A recoil event initiated on the nitrogen sublattice of BN (hexagonal BN structure, atom with 3 B neighbours, 192 atoms at 0 K, lattice from r2SCAN+rVV10, recoil direction [1 -0.55 -0.45 -0.43] (45° from a bond), passing 0.6 Å from the N atom 5.0 Å along the path, one run with a 24.8 eV recoil) was studied in r²SCAN molecular dynamics, where its residual B vacancy count equals 0.00, its residual N vacancy count equals 1, its final N_int + N_off-site + N_antisite equals 2, its number of atoms that replaced another atom of the same element equals 0.00 and its final distance of the primary recoil atom from its original lattice site equals 2.5 Å.